| Formula | System | Functional | Remark | Result |
|---|---|---|---|---|
| amorphous InGaZnO4 | O atom (neighbours Zn at 1.93 Å (which has 4 O), In at 2.07 Å (5 O), In at 2.11 Å (4 O); 3.02 Å from the defect) at an O vacancy (charge +1; the missing O was bonded to 2 In and 2 Zn; nearest metals In at 2.1 Å, Zn at 2.4 Å, In at 2.4 Å, Zn at 2.8 Å and Zn at 3.8 Å) | LAK on r²SCAN geometries | a learned potential made the glass; it may ionize in a larger cell; this form is never the stable one in HSE06 | net s spin on the atom (in its PAW sphere) 0.008 electrons; net p spin on the atom (in its PAW sphere) 0.046 electrons |
| amorphous Ga2O3 | O atom (neighbours Ga at 1.86 Å (which has 4 O), Ga at 1.89 Å (4 O), Ga at 1.93 Å (4 O); 1.45 Å from the defect) at an O vacancy (charge +1; the missing O was bonded to 3 Ga; nearest metals Ga at 1.7 Å, Ga at 1.8 Å, Ga at 2.1 Å, Ga at 3.1 Å and Ga at 3.1 Å) | HSE06 on r²SCAN geometries | a learned potential made the glass; this form is never the stable one in HSE06 | net s spin on the atom (in its PAW sphere) 0.017 electrons; net p spin on the atom (in its PAW sphere) 0.060 electrons |
| a-Ga-Zn-O (cation ratio Ga:Zn = 5:1) | Ga atom (neighbours O at 1.88, 1.92, 1.92, 1.99 and 2.00 Å; nearest metal Ga at 2.72 Å; 3.74 Å from the defect) at an O vacancy (charge +1; the missing O was bonded to 2 Ga and 1 Zn; nearest metals Ga at 1.9 Å, Ga at 2.0 Å, Zn at 2.5 Å, Ga at 3.0 Å and Ga at 3.2 Å) | HSE06 on r²SCAN geometries | a learned potential made the glass; this form is never the stable one in HSE06 | net s spin on the atom (in its PAW sphere) 0.002 electrons; net p spin on the atom (in its PAW sphere) 0.001 electrons; net d spin on the atom (in its PAW sphere) 0.000 electrons |
| amorphous multicomponent oxide with In, Ga and Zn cations in a mole ratio of 4:2:3 | Zn atom (neighbours O at 1.87, 1.93 and 1.96 Å; nearest metal Zn at 2.85 Å; 2.19 Å from the defect) at an O vacancy (charge +1; the missing O was bonded to 1 In, 1 Ga and 2 Zn; nearest metals Ga at 1.9 Å, Zn at 2.2 Å, Zn at 2.2 Å, In at 2.9 Å and Ga at 3.2 Å) | LAK on r²SCAN geometries | a learned potential made the glass; this form is never the stable one in HSE06 | net s spin on the atom (in its PAW sphere) 0.002 electrons; net p spin on the atom (in its PAW sphere) 0.014 electrons; net d spin on the atom (in its PAW sphere) 0.017 electrons |
| amorphous multicomponent oxide with In, Ga and Zn cations in a mole ratio of 1:2:1 | O atom (neighbours Zn at 1.97 Å (which has 4 O), In at 2.15 Å (4 O), In at 2.23 Å (6 O), Ga at 2.28 Å (5 O); 2.28 Å from the defect) at an O vacancy (charge +1; the missing O was bonded to 1 In and 2 Zn; nearest metals Zn at 1.8 Å, In at 1.8 Å, Zn at 1.9 Å, Ga at 3.5 Å and Ga at 3.7 Å) | HSE06 on r²SCAN geometries | a learned potential made the glass; this form is never the stable one in HSE06 | net s spin on the atom (in its PAW sphere) 0.011 electrons; net p spin on the atom (in its PAW sphere) 0.083 electrons |
| amorphous multicomponent oxide with In, Ga and Zn cations in a mole ratio of 1:3:6 | Ga atom (neighbours O at 1.79, 1.84, 1.88 and 1.90 Å; nearest metal Zn at 2.75 Å; 6.15 Å from the defect) at an O vacancy holding one H (charge 0; as H on metal; the missing O was bonded to 1 Ga and 3 Zn; nearest metals Ga at 1.8 Å, Zn at 1.9 Å, Zn at 2.2 Å, Zn at 2.7 Å and Zn at 3.3 Å) | HSE06 on r²SCAN geometries | a learned potential made the glass; this form is never the stable one in HSE06 | net s spin on the atom (in its PAW sphere) 0.003 electrons; net p spin on the atom (in its PAW sphere) 0.003 electrons; net d spin on the atom (in its PAW sphere) 0.001 electrons |
| a-In-Zn-O (cation ratio In:Zn = 2:1) | O atom (neighbours Zn at 1.96 Å (which has 4 O), In at 2.08 Å (5 O), In at 2.11 Å (5 O); 2.92 Å from the defect) at an O vacancy (charge +1; the missing O was bonded to 3 In; nearest metals In at 1.5 Å, In at 1.9 Å, In at 3.4 Å, Zn at 3.5 Å and In at 3.5 Å) | r²SCAN | a learned potential made the glass; it may ionize in a larger cell; this form is never the stable one in HSE06 | net s spin on the atom (in its PAW sphere) 0.002 electrons; net p spin on the atom (in its PAW sphere) 0.033 electrons |
| amorphous In-Ga-Zn oxide (In:Ga:Zn = 1:3:2) | Ga atom (neighbours O at 1.81, 1.88 and 1.90 Å; nearest metal Zn at 2.92 Å; 1.73 Å from the defect) with the most spin in its sphere at an O vacancy (charge +1; the missing O was bonded to 2 Ga and 1 Zn; nearest metals Ga at 1.7 Å, Ga at 1.8 Å, Zn at 2.0 Å, Ga at 2.7 Å and Zn at 3.4 Å) | LAK on r²SCAN geometries | a learned potential made the glass; this form is never the stable one in HSE06 | net s spin on the atom (in its PAW sphere) 0.086 electrons; net p spin on the atom (in its PAW sphere) 0.103 electrons; net d spin on the atom (in its PAW sphere) 0.008 electrons |
| a-Ga-Zn-O (cation ratio Ga:Zn = 2:1) | O atom (neighbours Ga at 1.85 Å (which has 4 O), Ga at 1.87 Å (4 O), Ga at 1.88 Å (3 O); 3.3 Å from the defect) at an O vacancy holding one H (charge 0; as H on metal; the missing O was bonded to 3 Ga; nearest metals Ga at 1.7 Å, Ga at 1.7 Å, Ga at 2.0 Å, Ga at 3.3 Å and Zn at 3.4 Å) | HSE06 on r²SCAN geometries | a learned potential made the glass; this form is never the stable one in HSE06 | net s spin on the atom (in its PAW sphere) 0.006 electrons; net p spin on the atom (in its PAW sphere) 0.025 electrons |
| amorphous Ga-Zn oxide (Ga:Zn = 1:1) | Ga atom (neighbours O at 1.86, 1.87, 1.87 and 1.88 Å; nearest metal Ga at 2.84 Å; 4.26 Å from the defect) at an O vacancy (charge +1; the missing O was bonded to 2 Ga and 2 Zn; nearest metals Zn at 1.9 Å, Ga at 2.0 Å, Ga at 2.5 Å, Zn at 2.6 Å and Zn at 3.1 Å) | LAK on r²SCAN geometries | a learned potential made the glass; this form is never the stable one in HSE06 | net s spin on the atom (in its PAW sphere) 0.004 electrons; net p spin on the atom (in its PAW sphere) 0.005 electrons; net d spin on the atom (in its PAW sphere) 0.001 electrons |
| amorphous Ga-Zn oxide (Ga:Zn = 1:5) | H atom (neighbours Zn at 1.68 Å (which has 3 O), Zn at 1.83 Å (4 O); nearest O at 2.45 and 2.61 Å) at interstitial H (charge 0; as H on metal; nearest metals Zn at 1.7 Å, Zn at 1.8 Å, Zn at 3.0 Å, Zn at 3.1 Å and Zn at 3.3 Å) | LAK on r²SCAN geometries | a learned potential made the glass; this form is never the stable one in HSE06 | net s spin on the atom (in its PAW sphere) 0.122 electrons |
| amorphous multicomponent oxide with In, Ga and Zn cations in a mole ratio of 2:1:3 | In atom (neighbours O at 2.08, 2.09, 2.13, 2.14, 2.33 and 2.64 Å; nearest metal Ga at 3.02 Å; 4.97 Å from the defect) at an O vacancy (charge +1; the missing O was bonded to 1 In and 2 Zn; nearest metals Zn at 1.6 Å, In at 2.0 Å, Zn at 2.5 Å, Zn at 3.3 Å and Zn at 3.4 Å) | HSE06 on r²SCAN geometries | a learned potential made the glass; the structure isn't a minimum in HSE06; it may ionize in a larger cell; this form is never the stable one in HSE06 | net s spin on the atom (in its PAW sphere) 0.003 electrons; net p spin on the atom (in its PAW sphere) 0.001 electrons; net d spin on the atom (in its PAW sphere) 0.001 electrons |
| a-In-Zn-O (cation ratio In:Zn = 1:2) | In atom (neighbours O at 2.08, 2.09, 2.22 and 2.27 Å; nearest metal Zn at 2.97 Å; 1.92 Å from the defect) with the most spin in its sphere at an O vacancy holding one H (charge 0; as H on metal; the missing O was bonded to 1 In and 3 Zn; nearest metals In at 1.9 Å, Zn at 1.9 Å, In at 2.4 Å, In at 2.6 Å and Zn at 3.2 Å) | HSE06 on r²SCAN geometries | a learned potential made the glass; it may ionize in a larger cell; this form is never the stable one in HSE06 | net s spin on the atom (in its PAW sphere) 0.071 electrons; net p spin on the atom (in its PAW sphere) 0.044 electrons; net d spin on the atom (in its PAW sphere) 0.008 electrons |